Li₂Ag₂Sn in R-3m, No. 166 was studied in DFT-r2SCAN, where its CIELAB a* − b* equals -31.